DFT results

r2SCAN gives Sn₂HgMgP₄ [I4̄] a mass density of 4.827 g/cm³, a mean distance to the closest neighbouring atom of 2.531 Å, a lattice parameter a of 5.910 Å, a c-axis lattice parameter of 11.55 Å and an average distance from the Sn site to its 4 nearest neighbors of 2.523 Å.

HSE06 predicts that ScMoN3 [Ama2] has a mass density of 4.686 g/cm³, a mean distance to the closest neighbouring atom of 1.887 Å, a lattice parameter a of 3.579 Å, a length of lattice vector b of 14.29 Å, a c-axis lattice parameter of 5.071 Å and an average distance from the Sc site to its 6 nearest neighbors of 2.259 Å.

r2SCAN gives Al₄PAs₃ [Pmm2] a mass density of 3.390 g/cm³, a mean distance to the closest neighbouring atom of 2.418 Å, a lattice parameter a of 3.979 Å, a length of lattice vector b of 7.959 Å, a c-axis lattice parameter of 5.625 Å and an average distance from the Al site to its 4 nearest neighbors of 2.437 Å.

HSE06 predicts that RbKCd2Cl4Br2 [I4/mmm] has a mass density of 3.576 g/cm³, a mean distance to the closest neighbouring atom of 2.860 Å, a lattice parameter a of 7.386 Å, a c-axis lattice parameter of 11.08 Å, a mean bond length at the K site for 12-fold coordination of 3.769 Å and a mean bond length at the Rb site for 12-fold coordination of 3.769 Å.

r2SCAN gives Cd₃ZnTe₃Se [R3m] a mass density of 5.635 g/cm³, a mean distance to the closest neighbouring atom of 2.635 Å, a lattice parameter a of 8.980 Å, a c-axis lattice parameter of 10.94 Å and an average distance from the Zn site to its 4 nearest neighbors of 2.624 Å.

r2SCAN gives Sc₂AsTe [R3̄m] a mass density of 5.295 g/cm³, a mean distance to the closest neighbouring atom of 2.777 Å, a lattice parameter a of 3.982 Å, a c-axis lattice parameter of 20.04 Å and an average distance from the Te site to its 6 nearest neighbors of 2.990 Å.

r2SCAN gives RuZr₂HfN₄ [P6̄m2] a mass density of 9.382 g/cm³, a mean distance to the closest neighbouring atom of 2.237 Å, a lattice parameter a of 3.145 Å, a c-axis lattice parameter of 10.70 Å and an average distance from the Ru site to its 6 nearest neighbors of 2.230 Å.

r2SCAN gives Li4Cu [I4/mmm] a mass density of 1.795 g/cm³, a mean distance to the closest neighbouring atom of 2.693 Å, a lattice parameter a of 2.844 Å, a c-axis lattice parameter of 20.89 Å and an average distance from the Li site to its 12 nearest neighbors of 2.942 Å.

r2SCAN gives Cu₃AsS₄ [P4̄3m] ((001) plane strained biaxially by +0.8%) a mass density of 4.470 g/cm³, a mean distance to the closest neighbouring atom of 2.278 Å, a shortest bond length from S to its first coordination sphere of 2.274 Å, a maximum first-shell bond length around sulfur of 2.303 Å and a strain perpendicular to the (001) plane of -1.005 %. As measured, unstrained Cu3AsS4 (enargite, Pmn21) has a density of 4.45 g/cm³ (specific gravity).

r2SCAN gives calcium hydride [Fm3̄m] a mass density of 1.755 g/cm³, a mean distance to the closest neighbouring atom of 2.347 Å, a lattice parameter a of 5.421 Å and a closest interatomic contact involving calcium of 2.347 Å. Experimentally, CaH2 (Pnma) has a density of 1.902 g/cm³ (298 K).

r2SCAN predicts that GaZnY₂ [P4/mmm] has a mass density of 5.734 g/cm³, a mean distance to the closest neighbouring atom of 3.085 Å, a lattice parameter a of 3.564 Å, a c-axis lattice parameter of 7.135 Å and an average distance from the Zn site to its 8 nearest neighbors of 3.082 Å.

r²SCAN+rVV10 gives NbSTe [P3m1] a mass density of 5.921 g/cm³, a mean distance to the closest neighbouring atom of 2.584 Å, a lattice parameter a of 3.530 Å, a c-axis lattice parameter of 13.13 Å and an average distance from the Nb site to its 3 nearest neighbors of 2.470 Å.

PBEsol predicts that CrC₂ [P6₄22] has a mass density of 6.041 g/cm³, a mean distance to the closest neighbouring atom of 1.978 Å, a lattice parameter a of 3.791 Å, a c-axis lattice parameter of 5.038 Å and an average distance from the C site to its 10 nearest neighbors of 2.112 Å.

r²SCAN+D3(BJ) predicts that MoNb₃S₅Se₃ [P3m1] has a mass density of 5.305 g/cm³, a mean distance to the closest neighbouring atom of 2.485 Å, a lattice parameter a of 3.337 Å, a c-axis lattice parameter of 25.05 Å and an average distance from the Nb site to its 6 nearest neighbors of 2.522 Å.

r2SCAN predicts that HfRb₂F₄Cl₂ [C2/m] has a mass density of 4.094 g/cm³, a mean distance to the closest neighbouring atom of 2.300 Å, a length of lattice vector b of 6.292 Å, a c-axis lattice parameter of 5.209 Å, a conventional unit cell angle β of 93.78 deg and an average distance from the Hf site to its 4 nearest neighbors of 1.988 Å.

PBEsol predicts that magnesium bromide [I4̄2d] has a mass density of 3.054 g/cm³, a mean distance to the closest neighbouring atom of 2.507 Å, a lattice parameter a of 6.037 Å, a c-axis lattice parameter of 10.99 Å and an average distance from the Br site to its 2 nearest neighbors of 2.507 Å. As measured, MgBr2 (trigonal, P-3m1) has a density of 3.72 g/cm³.